formula & symmetry & system & method & result \\
\hline
Ga$_4$PBi$_2$Sb & R3m, No. 160 & - & DFT-r2SCAN & near-Fermi-level density of states (DOS, window half-width ≈ 0.2 eV) 0.073 states/eV per atom \\
B20 chromium monosilicide & - & - & vdW-DF3-opt2 & near-Fermi-level density of states (DOS, window half-width ≈ 0.2 eV) 1.061 states/eV per atom \\
Ti$_6$CuSn$_2$ & P-62m, No. 189 & - & BEEF-vdW & near-Fermi-level density of states (DOS, window half-width ≈ 0.2 eV) 1.154 states/eV per atom \\
Ti2N & P-3m1 & +2.4% shear strain between [11-20] and [1-100] & MS-B86bl & near-Fermi-level density of states (DOS, window half-width ≈ 0.2 eV) 0.948 states/eV per atom; mean Fermi velocity ⟨v$_F$⟩ 2.352 10⁵ m/s; ΔE vs. the undeformed cell 3.296 meV/atom; tangential stress 3.610 GPa \\
Mg3GaO & Pm-3m & - & AM05 & near-Fermi-level density of states (DOS, window half-width ≈ 0.2 eV) 0.290 states/eV per atom \\
CaMg$_6$Sc & P-6m2, No. 187 & in the CaMg$_6$Y lattice & DFT-r2SCAN & near-Fermi-level density of states (DOS, window half-width ≈ 0.2 eV) 0.738 states/eV per atom \\
ScSn$_2$ & Cmcm, No. 63 & - & DFT-r2SCAN & near-Fermi-level density of states (DOS, window half-width ≈ 0.2 eV) 0.436 states/eV per atom \\
AlSc3Ru2 & P4/mmm & on the lattice of MgSc3Ru2 & revTPSS & near-Fermi-level density of states (DOS, window half-width ≈ 0.2 eV) 0.531 states/eV per atom \\
NbTi$_3$Si$_4$ & Pmm2, No. 25 & - & DFT-HSE06 & near-Fermi-level density of states (DOS, window half-width ≈ 0.2 eV) 0.356 states/eV per atom \\
AuGeBi & P3m1, No. 156 & - & DFT-PBEsol & near-Fermi-level density of states (DOS, window half-width ≈ 0.2 eV) 0.460 states/eV per atom; mean Fermi velocity ⟨v$_F$⟩ 10.62 10⁵ m/s \\
Si2Al & P4/mmm & - & WC & near-Fermi-level density of states (DOS, window half-width ≈ 0.2 eV) 0.406 states/eV per atom; mean Fermi velocity ⟨v$_F$⟩ 10.07 10⁵ m/s \\
Ta$_3$ZrN$_4$ & P-6m2, No. 187 & - & SCAN & near-Fermi-level density of states (DOS, window half-width ≈ 0.2 eV) 0.269 states/eV per atom \\